compound	symmetry	case	functional	remark	result	observed
CuZn2O3	I4/mmm	-	r2SCAN+D3(BJ)	doubtful	D(E) averaged from about 0.2 eV below to about 0.2 eV above EF 0.167 states/eV per atom	-
NiRuAl	P3m1	-	PBEsol	-	D(E) averaged from about 0.2 eV below to about 0.2 eV above EF 0.930 states/eV per atom; average Fermi velocity 2.420 10⁵ m/s; Voigt–Reuss–Hill shear modulus 94.58 GPa; aggregate Young's modulus Y (VRH) 247.2 GPa; single-crystal elastic constant C11 353.7 GPa; single-crystal elastic constant C12 151.9 GPa	-
Heusler ZrNi2In	-	-	PBEsol	-	D(E) averaged from about 0.2 eV below to about 0.2 eV above EF 0.801 states/eV per atom; average Fermi velocity 3.373 10⁵ m/s; Voigt–Reuss–Hill shear modulus 60.58 GPa; aggregate Young's modulus Y (VRH) 161.0 GPa; single-crystal elastic constant C11 212.7 GPa; single-crystal elastic constant C12 129.2 GPa	-
CdAg	Pm-3m	on the lattice of MgAg	PBEsol	-	D(E) averaged from about 0.2 eV below to about 0.2 eV above EF 0.245 states/eV per atom; average Fermi velocity 14.73 10⁵ m/s; Voigt–Reuss–Hill shear modulus 23.61 GPa; aggregate Young's modulus Y (VRH) 66.21 GPa; single-crystal elastic constant C11 116.8 GPa; single-crystal elastic constant C12 110.7 GPa	-
B1 niobium(IV) carbide	-	-	r2SCAN	-	D(E) averaged from about 0.2 eV below to about 0.2 eV above EF 0.354 states/eV per atom; average Fermi velocity 8.419 10⁵ m/s; free-carrier plasma energy averaged over all directions 7.661 eV; ⟨ρλ⟩ (orientational average) 7.157 10⁻¹⁶ Ω m²	-
MoCoCu2	P4mm	on the lattice of TiCoCu2	PBEsol	-	D(E) averaged from about 0.2 eV below to about 0.2 eV above EF 1.127 states/eV per atom; average Fermi velocity 1.707 10⁵ m/s; DOS spin polarization near EF -4.53 %; maximum local spin moment 0.106 Bohr magnetons; free-carrier plasma energy averaged over all directions 3.383 eV; unscreened plasma energy in the basal plane 3.145 eV	-
shandite Rh3Sn2S2	R-3m	-	PBE	-	D(E) averaged from about 0.2 eV below to about 0.2 eV above EF 0.613 states/eV per atom	-
AlRu	P6_3/mmc	-	PBE	-	D(E) averaged from about 0.2 eV below to about 0.2 eV above EF 0.568 states/eV per atom; average Fermi velocity 5.634 10⁵ m/s	-
rhombohedral elemental antimony	R-3m	-	PBE+SOC	doubtful	D(E) averaged from about 0.2 eV below to about 0.2 eV above EF 0.057 states/eV per atom	-
LaSi2Ge2	P-3m1	-	PBE+D3(BJ)	-	D(E) averaged from about 0.2 eV below to about 0.2 eV above EF 0.542 states/eV per atom	-
hexagonal close-packed rhenium	-	at 4 GPa	LDA (VWN)	-	D(E) averaged from about 0.2 eV below to about 0.2 eV above EF 0.845 states/eV per atom; average Fermi velocity 5.665 10⁵ m/s	-
body-centered cubic elemental rubidium	-	+2.4% biaxial strain in the (111) plane	PBE	-	D(E) averaged from about 0.2 eV below to about 0.2 eV above EF 0.893 states/eV per atom; average Fermi velocity 7.359 10⁵ m/s; free-carrier plasma energy averaged over all directions 3.756 eV; unscreened plasma energy in the basal plane 3.754 eV; c-axis unscreened plasma energy 3.761 eV; ⟨ρλ⟩ (orientational average) 25.43 10⁻¹⁶ Ω m²	unstrained Rb (Im-3m): plasma energy 3.65 eV (from optical plasma edge, core polarisation neglected)